Simulation summary

CdMg3O4 [R-3m]
functional: DFT (LDA)
heat of formation: -2.77 eV/atom